| Compound | Symmetry | Case | Method | Remark | Ionization potential [eV] |
|---|---|---|---|---|---|
| LiKS (112̄0) surface | P6₃/mmc | t_film = 6.2 Å | DFT-LDA | - | 4.44 |
| HgCsBrI₂ (100) surface | P2₁/m | t_film = 7.8 Å | r2SCAN meta-GGA | - | 6.05 |
| CdMg₂Se₂Te (100) surface | Cmc2₁ | t_film = 13.0 Å | HSEsol | - | 6.44 |
| Pt₂HfS₂Se₄ | C2/m | two-dimensional (2D) nanosheet, 2L | HISS+SOC | - | 6.17 |
| Zn₂Hg₂CdSe₅ (010) surface | Imm2 | t_film = 6.3 Å | HSE06 hybrid DFT | - | 5.80 |
| Ba₂OHI | - | (100) surface slab, approximately 12 Å thick, indexed in the ordered unit cell, with Ca on the outermost Ba sites | DFT (PBEsol) | - | 5.28 |
| CrMgRbBr₆ (112̄0) surface | P312 | t_film = 10.0 Å | r2SCAN meta-GGA | - | 6.84 |
| BiSb₂GaSe₆ | - | V(Sb)⁰ (5-fold site) in a sheet, 20-site supercell | HSE06 hybrid DFT | doubtful | 6.02 |
| Cu2CdSiSSe3 | Cm | (010) surface, 8.0 Å film | DFT (PBEsol) | - | 5.52 |
| AlGa₂In₂As₅ (100) surface | I4̄m2 | t_film = 6.2 Å | HSE12s+SOC | - | 5.34 |
| CuO₂Br (112̄0) surface | R3̄m | t_film = 6.3 Å | HISS | doubtful | 6.74 |
| CuGe₂As₃ (010) surface | Cc | t_film = 11.9 Å | HSE06 hybrid DFT | - | 4.74 |
| hexagonal potassium bismuthide (0001) surface | P6₃/mmc | t_film = 21.7 Å | MS1 | - | 2.37 |
| Sb2OS2 | Cmc21 | (110) surface, 7.4 Å film | vdW-DF-cx | - | 5.73 |
| iron(II) fluoride (FeF₂) | - | (001) surface slab, approximately 10 Å thick, with H on the outermost F sites | r2SCAN meta-GGA | doubtful: the result may owe much to the strain of another method's geometry | 4.26 |
| europium(II) iodide (EuI₂) | Pnma | (001) slab, t_film = 8.2 Å | HISS | - | 6.09 |